Simulation summary

r²SCAN gives Ga2O3 (space group C2/m) (β-gallia-type structure, axes b < c < a, β = 104°, in shear on (001) along [010], other stresses relaxed) (remark: not checked against measurements) an engineering shear strain at peak shear stress of 9.4 %.